DFT results

formula, space group, system, functional, remark, result
rhombohedral cesium scandium sulfide (CsScS2), R3m, -, MGGAC, doubtful, hole effective mass m_h* harmonically averaged over directions 0.665 m_0
SrGe2I6, -, "neutral I vacancy (next to 3 Ge) in a sheet, 27-atom cell", GAM, -, total spin moment per cell 1 μB; maximum spin magnetic moment on a single atom 0.121 μB
monoclinic Hg3Zn5SSe7, Pm, "neutral native S interstitial (S_i), 32-atom cell", r²SCAN, -, maximum host-atom displacement 1.251 Å
rhombohedral scandium indium oxide (ScInO), R-3m, "(10-11) surface, 8.9 Å film", HSE06, doubtful: it includes the strain energy of another functional's geometry, surface energy σ 0.8 J/m^2
orthorhombic tantalum iridium silicide (TaIrSi), Pnma, "Pb-on-Ir substitution (Pb_Ir), 1 in 8", vdW-DF3-opt1, doubtful: it includes the strain energy of another functional's geometry, substitutional energy 6.1 eV
orthorhombic Ca-Y-Ir-Ga compound CaYIr2Ga, Imm2, -, LDA, doubtful: it includes the strain energy of another functional's geometry, formation energy -0.7 eV/atom
tetragonal Pd-Au-Al compound Pd4Au3Al, I4/mmm, "neutral vacant Pd site (Vac_Pd), 32-atom cell, from the pure elements", PET-OMAD-S (machine-learned potential), -, formation enthalpy 1.3 eV
Hf-Zn-In compound Hf3Zn2In, -, "(101) surface slab, about 12 Å thick ({301} on the underlying tetragonal axes), with Cu for the outermost Zn", HSE06, -, calculated energy band gap 0.0 eV
PtTeSe4, C2/m, "P substituting for Se (2-fold site), 1 in 24", rVV10, -, unit-cell edge length a 12.30 Å; lattice parameter b 3.898 Å; cell parameter along the c axis 7.114 Å; mean dopant–neighbour distance over the 2 closest atoms 2.425 Å; per-atom volume change ΔV/V_0 -0.581 %
tetragonal MnN (manganese mononitride), I4/mmm, "Au-on-Mn substitution (Au_Mn), 1 in 16", PBEsol, -, unit-cell edge length a 2.938 Å; cell parameter along the c axis 4.078 Å; mean dopant–neighbour distance over the 6 closest atoms 2.208 Å; per-atom volume change ΔV/V_0 3.403 %
WP2, C2/m, "neutral P vacancy (6-fold site), 36-atom cell, W-rich", BEEF-vdW, doubtful: it includes the strain energy of another functional's geometry, formation enthalpy 1.6 eV
rhombohedral Cd4SnS3Te2, R3m, "(11-20) surface, 8.3 Å film", HSE06, -, calculated lowest direct band-gap energy E_dir 2.090 eV
TaVMoC2, R3m, "(11-20) surface, 4.5 Å film", HISS+SOC, -, calculated energy band gap 0.0 eV
monoclinic Na2MoCl4F2, C2/m, -, HSE06, -, maximum spin magnetic moment on a single atom 1.705 μB
rhombohedral chromium aluminum fluoride (CrAlF6), R-3, "Hg-on-Al substitution (Hg_Al), 1 in 4", r²SCAN, -, unit-cell edge length a 4.892 Å; cell parameter along the c axis 13.39 Å; mean dopant–neighbour distance over the 6 closest atoms 2.198 Å; per-atom volume change ΔV/V_0 3.154 %
Ge2N2O, Cm, "Ta substituting for Ge, 1 in 12", LAK, -, total spin moment per cell 1 μB; maximum spin magnetic moment on a single atom 0.630 μB
tetragonal W-Pd-Cu compound WPd5Cu4, P4/mmm, -, r2SCAN+SOC, -, electronic density of states near the Fermi level (within about 0.4 eV) 0.674 states/eV per atom
tetragonal tin mercury selenide (SnHg3Se4), I-42m, "(100) surface, 15.7 Å film", r2SCAN+D3(BJ)-ATM+SOC, doubtful: it includes the strain energy of another functional's geometry, surface energy σ 0.3 J/m^2
triclinic palladium gallium telluride (Pd8GaTe2), P-1, "(001) surface, 12.7 Å film", EV93, -, electronic density of states near the Fermi level (within about 0.2 eV) 0.457 states/eV per atom
rhombohedral CsBiSTe, R3m, "(11-20) surface, 10.9 Å film", HSE06, -, ionization potential 4.4 eV
monoclinic TaNb7AsP7, P2, "neutral vacant Nb site (Vac_Nb) (site 3 of 5), 32-atom cell, from the pure elements", r2SCAN-L, doubtful: it includes the strain energy of another functional's geometry, formation enthalpy 4.0 eV
trigonal Sc2C (discandium carbide), P-3m1, "Pb-on-Sc substitution (Pb_Sc), 1 in 18", r²SCAN, -, substitutional energy 1.7 eV
BeCdO2, I-42d, "(110) surface, 8.2 Å film", PBEsol, -, CBM depth below vacuum 4.3 eV
Nb3Ru, Cmcm, "(001) surface, 4.5 Å film", r²SCAN, -, surface energy σ 2.5 J/m^2